According to r²SCAN ΔSCF on r²SCAN+rVV10 geometries, an O atom (in C4H10AlO4; bonded to 2 O) of the adsorbed product of the step O-AlMe(OiPr)* + O3 → O-AlMe(OCMe2-OOOH)* (earlier: AlMe2(OiPr) monomer binds at O-H and loses Me as CH4) on hydroxylated α-Al2O3(0001) termination with 15.3 μ-OH/nm² (adsorption density 0.73 nm⁻²) (remark: its lab check passed, but had no case like this; the product may have lower forms) has an initial-state part of the O 1s shift (relative to the substrate's own line) of 4.33 eV.